DFT results

* HfO2 (Pca21), interstitial P: G₀W₀@r²SCAN + r²SCAN relaxation energies (remark: a lower state may be missing; the host's gap may be too narrow; not converged with the cell's size; not checked against measurements) charge-state transition level (+/-) referenced to the VBM 3.99 eV, charge-state transition level (-/3-) referenced to the VBM 4.50 eV
* polar orthorhombic zirconium oxide, substitutional B on the Zr site: DD-RSH-CAM (remark: the carriers may be the host's own; a charge may not be stable; this method missed its lab check) charge-state transition level (3+/2+) referenced to the VBM 1.27 eV, charge-state transition level (3+/2+) under the CBM 5.20 eV
* 2H-tungsten disulphide (P6$_3$/mmc), substitutional Cr on the W site: HSE (remark: less sure for a partly filled d or f shell; this method missed its lab check) charge-state transition level (0/-) referenced to the VBM 0.90 eV, charge-state transition level (0/-) under the CBM 0.69 eV
* rutile stannic oxide (P4$_2$/mnm), Ar interstitial defect: r²SCAN with HSE06 band edges (remark: the carriers may be the host's own; a lower state may be missing; the host's gap may be too narrow; the carriers probably lie mostly on the host's atoms) charge-state transition level (2+/0) referenced to the VBM 1.22 eV, charge-state transition level (2+/0) under the CBM 1.64 eV
* HfZrO$_4$ (hafnium zirconate) (Pc), substitutional Mg on the Hf site, net spin moment: 1 μB for charge +1, 0 μB for charge 0, metastable defect configuration for charge 0: HSE (remark: the same atoms are lower as another defect) charge-state transition level (+/0) referenced to the VBM 0.81 eV, charge-state transition level (+/0) under the CBM 4.81 eV
* rhombohedral yttrium oxide fluoride, substitutional Si on the O site: DD-RSH-CAM (remark: an unsure finite-size correction; the host's gap may be too wide) charge-state transition level (6+/5+) referenced to the VBM 5.25 eV, charge-state transition level (6+/5+) under the CBM 3.28 eV
* bixbyite indium sesquioxide (Ia-3), substitutional Be on the In site, indium site having 6 oxygen neighbours, mean distance 2.19 Å, excess of spin-up over spin-down worth 1 μB at charge 0 and 0 μB at charge -1: DD-r²SCAN (remark: the same atoms are lower as another defect) charge-state transition level (0/-) referenced to the VBM 1.72 eV, charge-state transition level (0/-) under the CBM 1.80 eV
* Ge substituting for Sn in free-standing monolayer 1T-SnSe$_2$: r²SCAN+rVV10 (remark: depends on the cell's size; the carrier is lower when delocalised; one charge is never the lowest in HSE06 (negative U); such values missed their lab check) charge-state transition level (+/0) referenced to the VBM -0.63 eV, charge-state transition level (+/0) under the CBM 1.74 eV, ε(+1/0) vs. vacuum -6.97 eV
* wurtzite AlN (P63mc), Y on Al's site, in its lowest form at each charge: DD-r²SCAN (remark: not checked against measurements) charge-state transition level (+/0) referenced to the VBM 0.61 eV, rate of change with pressure of E$_T$ − E$_V$ for the (+1/0) level 1 meV/GPa, d[E$_C$ − ε(+1/0)]/dP 43 meV/GPa
* rhombohedral germanium monotelluride, substitutional As on the Te site: DD-RSH-CAM + a hydrogenic model with r²SCAN's band mass (remark: spin-orbit coupling matters here, and is left out; this method missed its lab check) charge-state transition level (0/-) referenced to the VBM 0.00 eV, charge-state transition level (0/-) under the CBM 0.55 eV
* ferroelectric LN (R3c), substitutional In on the Nb site: DD-RSH-CAM (remark: a charge may not be stable) charge-state transition level (3+/2+) referenced to the VBM 1.88 eV, charge-state transition level (3+/2+) under the CBM 4.42 eV, charge-state transition level (2+/+) referenced to the VBM 1.90 eV, charge-state transition level (2+/+) under the CBM 4.40 eV, charge-state transition level (+/-) referenced to the VBM 2.16 eV, charge-state transition level (+/-) under the CBM 4.13 eV
* Si substituting for S in free-standing monolayer 1T-HfS$_2$: r²SCAN+rVV10 (remark: depends on the cell's size; one charge is never the lowest in HSE06 (negative U); such values missed their lab check) charge-state transition level (+/0) referenced to the VBM 1.22 eV, charge-state transition level (+/0) under the CBM 0.41 eV, ε(+1/0) vs. vacuum -5.49 eV
* N on O's site in amorphous In-Ga-Zn oxide (In:Ga:Zn = 3:1:2), at an O site originally bonded to Ga at 1.88 Å, Zn at 2.01 Å, In at 2.10 Å, In at 2.16 Å: HSE (remark: a learned potential made the glass; not checked against measurements, and a related check on crystals missed; one site in one model; may include the glass's own relaxation) charge-state transition level (+/-) referenced to the VBM 1.75 eV
* zinc blende GeSi, substitutional Nb on the Si site: r²SCAN with HSE06 band edges (remark: less sure for a partly filled d or f shell; a charge may not be stable) charge-state transition level (+/0) referenced to the VBM 0.11 eV, charge-state transition level (+/0) under the CBM 0.99 eV
* a-SiOₓ with x = 1.5 and one extra Ga atom, average of the lowest-energy sites of the cells: r²SCAN+rVV10 on r²SCAN geometries (remark: not checked against measurements; the glass is a bond-switching model) charge-state transition level (+/0) referenced to the VBM 1.84 eV
* intralayer interstitial Mo in free-standing monolayer WSe$_2$ (2H phase): HSE (remark: the same atoms are lower as another defect; such values missed their lab check) charge-state transition level (+/0) referenced to the VBM 0.55 eV, charge-state transition level (+/0) under the CBM 1.53 eV, ε(+1/0) vs. vacuum -4.93 eV, charge-state transition level (0/-) referenced to the VBM 1.83 eV, charge-state transition level (0/-) under the CBM 0.25 eV, ε(0/-1) vs. vacuum -3.65 eV
* C substituting for Se in free-standing monolayer 1T-ZrSe$_2$: dielectric-dependent range-separated hybrid r²SCAN (remark: one charge is never the lowest in HSE06 (negative U); such values missed their lab check) charge-state transition level (2+/+) referenced to the VBM 0.49 eV, charge-state transition level (2+/+) under the CBM 1.33 eV, ε(+2/+1) vs. vacuum -6.01 eV
* diamond cubic elemental silicon, substitutional Au, total spin moment of 1 μB in the 0 charge state and 0 μB in the -1 charge state: HSE (remark: the spin is unsure) charge-state transition level (0/-) referenced to the VBM 0.61 eV, charge-state transition level (0/-) under the CBM 0.53 eV [observed: Si (Fd-3m): defect level above the valence band 0.62 eV (for Au, acceptor, substitutional), defect level below the conduction band 0.55 eV (for Au, acceptor)]
* macedonite (lead titanium oxide), substitutional In on the Ti site: DD-RSH-CAM (remark: this method missed its lab check) charge-state transition level (0/-) referenced to the VBM 0.46 eV, charge-state transition level (0/-) under the CBM 3.42 eV
* Zn$_2$SnO$_4$ (dizinc stannate) (P4$_1$22), substitutional Sb on the Zn site, 4c Wyckoff site, 4 O neighbors, mean distance 1.99 Å: DD-RSH-CAM + a hydrogenic model with r²SCAN's band mass (remark: the host's gap may be too wide) charge-state transition level (+/0) referenced to the VBM 4.75 eV, charge-state transition level (+/0) under the CBM 0.03 eV
* monoclinic gallia, N interstitial defect, net spin moment: 1 μB for charge 0, 0 μB for charge -1, metastable defect configuration for charge 0: DD-r²SCAN charge-state transition level (0/-) referenced to the VBM 3.31 eV, charge-state transition level (0/-) under the CBM 2.24 eV
* alpha-germanium, substitutional Si neighboring substitutional N, total spin moment of 1 μB in the 0 charge state and 0 μB in the -1 charge state: HSE charge-state transition level (0/-) referenced to the VBM 0.30 eV, charge-state transition level (0/-) under the CBM 0.49 eV
* cubic SrTiO3 (Pm-3m), interstitial H: HSE06 + a hydrogenic model with r²SCAN's band mass (remark: a lower state may be missing; the host's gap is unsure) charge-state transition level (+/0) referenced to the VBM 3.33 eV, charge-state transition level (+/0) under the CBM 0.00 eV
* Rh substitutional at the Mo site of freestanding single-layer 2H-MoS$_2$: r²SCAN+rVV10 (remark: such values missed their lab check) charge-state transition level (0/-) referenced to the VBM 1.39 eV, charge-state transition level (0/-) under the CBM 0.38 eV, ε(0/-1) vs. vacuum -4.77 eV
* 4H-SiC (P63mc), Pb on C's site, on the 2b site with 4 Si neighbours at a mean 1.88 Å: r²SCAN with HSE06 band edges (remark: spin-orbit coupling matters here, and is left out; the host's gap may be too narrow) charge-state transition level (2+/+) referenced to the VBM 0.75 eV, charge-state transition level (2+/+) under the CBM 2.39 eV, charge-state transition level (+/0) referenced to the VBM 1.27 eV, charge-state transition level (+/0) under the CBM 1.87 eV
* beta-trisilicon tetranitride, substitutional Tc on the Si site, lowest-energy configuration for each charge state: r²SCAN (remark: not checked against measurements) charge-state transition level (+/0) referenced to the VBM 1.30 eV, rate of change with pressure of E$_T$ − E$_V$ for the (+1/0) level 5 meV/GPa, d[E$_C$ − ε(+1/0)]/dP 9 meV/GPa
* rutile germanium oxide, substitutional C on the O site: r²SCAN with HSE06 band edges (remark: the host's gap may be too narrow) charge-state transition level (0/-) referenced to the VBM 2.16 eV, charge-state transition level (0/-) under the CBM 1.59 eV
* Sn on Te's site in free-standing monolayer 2H-MoTe2: rev-vdW-DF2 (remark: such values missed their lab check) charge-state transition level (+/0) referenced to the VBM -0.01 eV, charge-state transition level (+/0) under the CBM 1.12 eV, ε(+1/0) vs. vacuum -5.09 eV, charge-state transition level (0/-) referenced to the VBM 0.76 eV, charge-state transition level (0/-) under the CBM 0.35 eV, ε(0/-1) vs. vacuum -4.32 eV
* wurtzite gallium(III) nitride (P6$_3$mc), substitutional Sb on the Ga site, lowest-energy configuration for each charge state: HSEsol (remark: not checked against measurements) charge-state transition level (2+/+) referenced to the VBM 2.57 eV, rate of change with pressure of E$_T$ − E$_V$ for the (+2/+1) level 16 meV/GPa, d[E$_C$ − ε(+2/+1)]/dP 21 meV/GPa
* alpha-quartz SiO2 (P3221), Sc on Si's site: HSE (remark: not converged with the cell's size; less sure for a partly filled d or f shell; a charge may not be stable; the carriers may be the host's own; the host's gap may be too narrow; not checked against measurements) charge-state transition level (3+/2+) referenced to the VBM 0.14 eV, charge-state transition level (3+/2+) under the CBM 7.68 eV
* wurtzite BeO (P63mc), N on O's site: r²SCAN with HSE06 band edges (remark: an unsure finite-size correction; the carriers may be the host's own; a charge may not be stable; the host's gap may be too narrow; this method missed its lab check) charge-state transition level (3+/2+) referenced to the VBM 0.49 eV, charge-state transition level (3+/2+) under the CBM 9.08 eV
* wurtzite zinc(II) oxide, N interstitial defect, lowest-energy configuration for each charge state: HSE (remark: not checked against measurements) charge-state transition level (+/0) referenced to the VBM 2.02 eV, rate of change with pressure of E$_T$ − E$_V$ for the (+1/0) level -19 meV/GPa, d[E$_C$ − ε(+1/0)]/dP 35 meV/GPa